DFT results

orthorhombic LuFe$_{2}$Al$_{10}$ (Cmcm); DFT (r2SCAN); enthalpy of formation: -0.3 eV/atom
orthorhombic Nb$_{2}$Ge (Pnma); DFT (r2SCAN); enthalpy of formation: -0.5 eV/atom